Compound & Symmetry & Case & Functional & Volume per atom [Å3/atom] \\
\hline
PtPd3Ni2Si3 & Amm2 & -2% uniaxial strain along [001] & PET-OMAD-S (machine-learned potential) & 12.9 \\